{"formula": "In-Ga-Zn oxide (amorphous, 3:2:1 metal atomic ratio)", "case": "O atom (bonded to 1 In and 2 Ga; 3.27 Å from the defect) at an O vacancy holding one H (charge -1; as H on metal; the missing O was bonded to 2 In, 1 Ga and 1 Zn; nearest metals Ga at 2.1 Å, In at 2.1 Å, Zn at 2.4 Å, In at 2.5 Å and In at 3.6 Å)", "xc": "HSE06 on r2SCAN geometries", "remark": "such values missed their lab check; a learned potential made the glass; metals trap two of the electrons, and in HSE06 such forms are almost never as stable as charge +1; includes a lasting rearrangement of the glass", "nuclear quadrupole coupling constant C_Q of ¹⁷O [MHz]": 4.31}
{"formula": "a-InGaZnO4 at a low density of 5.24 g/cm³", "case": "O atom (bonded to 2 Ga and 1 Zn; 2.93 Å from the defect) at an O vacancy holding one H (charge -1; as H on metal; the missing O was bonded to 2 Ga and 2 Zn; nearest metals Ga at 1.8 Å, Zn at 2.5 Å, Ga at 2.9 Å, In at 3.3 Å and Zn at 3.5 Å)", "xc": "LAK on r2SCAN geometries", "remark": "such values missed their lab check; a learned potential made the glass; it may ionize in a larger cell; metals trap two of the electrons, and in HSE06 such forms are almost never as stable as charge +1; includes a lasting rearrangement of the glass", "nuclear quadrupole coupling constant C_Q of ¹⁷O [MHz]": 4.85}